DFT results

An O atom (bonded to 1 In, 1 Ga and 1 Zn; 2.67 Å from the defect) at interstitial H (charge +1; as a hydroxyl; nearest metals Ga at 2.6 Å, In at 2.7 Å, In at 2.7 Å, Ga at 3.0 Å and Zn at 3.4 Å) in amorphous InGaZnO4 was studied in r2SCAN meta-GGA (remark: not checked against measurements; a learned potential made the glass; includes a lasting rearrangement of the glass; without the cell's charged background, about 0.2 eV higher per unit of positive charge; with the core hole its sign may differ), where its O 1s BE shift (initial state only) vs. mean O BE of the defect-free film equals -0.14 eV and its initial-state O 1s core-level shift (CLS) from the same atom's binding energy in the pristine structure equals -0.07 eV.
An O atom (bonded to 3 Ga; 2.46 Å from the defect) at interstitial H (charge -1; as H on metal; nearest metals Ga at 1.5 Å, Ga at 2.6 Å, Ga at 2.8 Å, Ga at 3.1 Å and Zn at 3.1 Å) in a-GaZnO (Ga:Zn = 2:1) was studied in r2SCAN meta-GGA (remark: not checked against measurements; a learned potential made the glass; usually not the lowest form at this charge; includes a lasting rearrangement of the glass; without the cell's charged background, about 0.2 eV higher per unit of positive charge; with the core hole its sign may differ), where its O 1s BE shift (initial state only) vs. mean O BE of the defect-free film equals -0.16 eV and its initial-state O 1s core-level shift (CLS) from the same atom's binding energy in the pristine structure equals 0.17 eV.
An O atom (bonded to 3 Ga; 3.86 Å from the defect) at interstitial H (charge +1; as a hydroxyl; nearest metals Ga at 2.4 Å, Ga at 2.7 Å, Ga at 3.1 Å, Ga at 3.3 Å and Ga at 3.3 Å) in amorphous Ga2O3 was studied in r2SCAN meta-GGA (remark: not checked against measurements; a learned potential made the glass; without the cell's charged background, about 0.2 eV higher per unit of positive charge; with the core hole its sign may differ), where its O 1s BE shift (initial state only) vs. mean O BE of the defect-free film equals -0.37 eV and its initial-state O 1s core-level shift (CLS) from the same atom's binding energy in the pristine structure equals 0.03 eV.
An O atom (bonded to 2 In and 2 Ga; 3.07 Å from the defect) at interstitial H (charge +1; as a hydroxyl; nearest metals Ga at 2.5 Å, In at 2.7 Å, In at 2.8 Å, Ga at 3.1 Å and In at 3.1 Å) in amorphous In-Ga oxide (In:Ga = 2:1) was studied in r2SCAN meta-GGA (remark: not checked against measurements; a learned potential made the glass; includes a lasting rearrangement of the glass; without the cell's charged background, about 0.2 eV higher per unit of positive charge; with the core hole its sign may differ), where its O 1s BE shift (initial state only) vs. mean O BE of the defect-free film equals -0.26 eV and its initial-state O 1s core-level shift (CLS) from the same atom's binding energy in the pristine structure equals -0.13 eV.
Within r2SCAN meta-GGA, an O atom (bonded to 3 Ga; 2.96 Å from the defect) at an O vacancy (charge +2; the missing O was bonded to 2 Ga and 2 Zn; nearest metals Ga at 2.0 Å, Zn at 2.4 Å, Ga at 2.8 Å, Zn at 2.9 Å and Zn at 3.3 Å) in amorphous 1:4:1 indium-gallium-zinc oxide (remark: not checked against measurements; a learned potential made the glass; without the cell's charged background, about 0.2 eV higher per unit of positive charge; with the core hole its sign may differ) is found to have an O 1s BE shift (initial state only) vs. mean O BE of the defect-free film of 0.76 eV and an initial-state O 1s core-level shift (CLS) from the same atom's binding energy in the pristine structure of 0.51 eV.
An O atom (bonded to 3 In and 1 Zn; 1.63 Å from the defect) at an O vacancy holding two H (charge 0; as two H on metals; the missing O was bonded to 3 In; nearest metals In at 1.8 Å, In at 2.3 Å, In at 2.4 Å, In at 3.1 Å and In at 3.3 Å) in a-InZnO (In:Zn = 5:1) was studied in r2SCAN meta-GGA (remark: not checked against measurements; a learned potential made the glass; with the core hole its sign may differ), where its O 1s BE shift (initial state only) vs. mean O BE of the defect-free film equals 0.63 eV and its initial-state O 1s core-level shift (CLS) from the same atom's binding energy in the pristine structure equals 0.19 eV.
Within r2SCAN meta-GGA, an O atom (bonded to 2 In, 1 Ga and 1 Zn; to 3 In and 1 Zn without the defect; 2.48 Å from the defect) at interstitial H (charge -1; as a hydroxyl; nearest metals Zn at 2.5 Å, In at 2.7 Å, Zn at 2.7 Å, Zn at 2.8 Å and In at 3.1 Å) in amorphous 2:1:3 indium-gallium-zinc oxide (remark: not checked against measurements; a learned potential made the glass; metals trap two of the electrons, and in HSE06 such forms are almost never as stable as charge +1; includes a lasting rearrangement of the glass; without the cell's charged background, about 0.2 eV higher per unit of positive charge; with the core hole its sign may differ) is found to have an O 1s BE shift (initial state only) vs. mean O BE of the defect-free film of -0.83 eV and an initial-state O 1s core-level shift (CLS) from the same atom's binding energy in the pristine structure of -0.67 eV.
Within r2SCAN meta-GGA, an O atom (bonded to 3 In and 1 Zn; 2.81 Å from the defect) at an O vacancy (charge +2; the missing O was bonded to 2 In and 2 Zn; nearest metals Zn at 2.0 Å, In at 2.2 Å, Zn at 2.3 Å, In at 2.4 Å and In at 3.6 Å) in a-InZnO (In:Zn = 2:1) (remark: not checked against measurements; a learned potential made the glass; includes a lasting rearrangement of the glass; without the cell's charged background, about 0.2 eV higher per unit of positive charge; with the core hole its sign may differ) is found to have an O 1s BE shift (initial state only) vs. mean O BE of the defect-free film of -0.37 eV and an initial-state O 1s core-level shift (CLS) from the same atom's binding energy in the pristine structure of 0.02 eV.
An O atom (bonded to 2 Ga and 1 Zn; 3.13 Å from the defect) at interstitial H (charge -1; as H on metal; nearest metals Zn at 1.6 Å, Zn at 1.8 Å, Ga at 2.9 Å, Zn at 3.2 Å and Zn at 3.3 Å) in amorphous Ga-Zn oxide (Ga:Zn = 1:1) was studied in r2SCAN meta-GGA (remark: not checked against measurements; a learned potential made the glass; usually not the lowest form at this charge; without the cell's charged background, about 0.2 eV higher per unit of positive charge; with the core hole its sign may differ), where its O 1s BE shift (initial state only) vs. mean O BE of the defect-free film equals 0.56 eV and its initial-state O 1s core-level shift (CLS) from the same atom's binding energy in the pristine structure equals 0.17 eV.
An O atom (bonded to 1 In and 3 Zn; 3.61 Å from the defect) at an O vacancy (charge 0; the missing O was bonded to 1 Ga and 3 Zn; nearest metals Ga at 1.4 Å, Zn at 1.7 Å, Zn at 1.8 Å, Zn at 2.5 Å and Zn at 3.5 Å) in amorphous 1:3:6 indium-gallium-zinc oxide was studied in r2SCAN meta-GGA (remark: not checked against measurements; a learned potential made the glass; with the core hole its sign may differ), where its O 1s BE shift (initial state only) vs. mean O BE of the defect-free film equals -0.19 eV and its initial-state O 1s core-level shift (CLS) from the same atom's binding energy in the pristine structure equals 0.07 eV.
An O atom (bonded to 1 In, 1 Ga and 1 Zn; 3.51 Å from the defect) at interstitial H (charge -1; as a hydroxyl; nearest metals Zn at 2.3 Å, Ga at 2.5 Å, In at 2.7 Å, In at 3.0 Å and Ga at 3.1 Å) in amorphous 2:3:1 indium-gallium-zinc oxide was studied in r2SCAN meta-GGA (remark: not checked against measurements; a learned potential made the glass; it may ionize in a larger cell; metals trap two of the electrons, and in HSE06 such forms are almost never as stable as charge +1; includes a lasting rearrangement of the glass; without the cell's charged background, about 0.2 eV higher per unit of positive charge; with the core hole its sign may differ), where its O 1s BE shift (initial state only) vs. mean O BE of the defect-free film equals -0.56 eV and its initial-state O 1s core-level shift (CLS) from the same atom's binding energy in the pristine structure equals -0.02 eV.
Within r2SCAN meta-GGA, an O atom (bonded to 2 Ga and 2 Zn; 3.75 Å from the defect) at interstitial H (charge +1; as a hydroxyl; nearest metals Zn at 2.4 Å, Ga at 2.5 Å, In at 2.7 Å, Zn at 2.8 Å and Zn at 2.9 Å) in amorphous In-Ga-Zn oxide (In:Ga:Zn = 1:2:1) (remark: not checked against measurements; a learned potential made the glass; without the cell's charged background, about 0.2 eV higher per unit of positive charge; with the core hole its sign may differ) is found to have an O 1s BE shift (initial state only) vs. mean O BE of the defect-free film of 0.20 eV and an initial-state O 1s core-level shift (CLS) from the same atom's binding energy in the pristine structure of 0.09 eV.
Within r2SCAN meta-GGA, an O atom (bonded to 2 In and 1 Ga; 3.51 Å from the defect) at an O vacancy with one H 3.7 Å away (charge -1; as H on metal; the missing O was bonded to 2 In and 1 Ga; the metals nearest to the vacant site are In at 2.0 Å, In at 2.0 Å, In at 3.4 Å, In at 3.4 Å and In at 3.5 Å) in a-InGaO (In:Ga = 3:1) (remark: not checked against measurements; a learned potential made the glass; metals trap two of the electrons, and in HSE06 such forms are almost never as stable as charge +1; without the cell's charged background, about 0.2 eV higher per unit of positive charge; with the core hole its sign may differ) is found to have an O 1s BE shift (initial state only) vs. mean O BE of the defect-free film of -0.09 eV and an initial-state O 1s core-level shift (CLS) from the same atom's binding energy in the pristine structure of -0.03 eV.
An O atom (neighbours Ga at 1.82 Å (which has 5 O), Ga at 1.89 Å (5 O), Ga at 2.04 Å (5 O)) in a-InGaO (In:Ga = 1:2) (sample 3, generated by quenching, no defect introduced) was studied in r2SCAN meta-GGA (remark: not checked against measurements; a learned potential made the glass), where its O 1s BE shift (initial state only) vs. mean O BE of the defect-free film equals -0.34 eV.
Within r2SCAN meta-GGA, an O atom (bonded to 4 Zn; 2.01 Å from the defect) at interstitial H (charge +1; as a hydroxyl; nearest metals In at 2.5 Å, Zn at 2.5 Å, Zn at 2.6 Å, Zn at 2.8 Å and Zn at 2.8 Å) in a-InZnO (In:Zn = 1:5) (remark: not checked against measurements; a learned potential made the glass; includes a lasting rearrangement of the glass; without the cell's charged background, about 0.2 eV higher per unit of positive charge; with the core hole its sign may differ) is found to have an O 1s BE shift (initial state only) vs. mean O BE of the defect-free film of -0.17 eV and an initial-state O 1s core-level shift (CLS) from the same atom's binding energy in the pristine structure of 0.25 eV.
An O atom (bonded to 2 In and 1 Zn; 2.96 Å from the defect) at an O vacancy holding one H (charge +1; as H on metal; the missing O was bonded to 3 In and 1 Zn; nearest metals In at 2.1 Å, In at 2.2 Å, Zn at 2.6 Å, In at 2.7 Å and Zn at 2.9 Å) in amorphous 3:1:1 indium-gallium-zinc oxide was studied in r2SCAN meta-GGA (remark: not checked against measurements; a learned potential made the glass; without the cell's charged background, about 0.2 eV higher per unit of positive charge; with the core hole its sign may differ), where its O 1s BE shift (initial state only) vs. mean O BE of the defect-free film equals 0.07 eV and its initial-state O 1s core-level shift (CLS) from the same atom's binding energy in the pristine structure equals 0.01 eV.